- clean Cu(111) surface, surface Cu atom (bonded to H and 9 Cu, and to Ge of the adsorbate; 0.1 Å above the adsorbate-free surface's top heavy atom) beside reacted GeH4 (split into GeH3 (on Cu) and H (on Cu)), θ = 1.14 nm⁻²: r²SCAN+rVV10 (remark: other products may be lower) bonded Cu–H distance 1.75 Å, minimum Cu–Cu bond length 2.49 Å, maximum Cu–Cu bond length 2.60 Å, Cu(surface)-Ge(adsorbate) bond distance 2.47 Å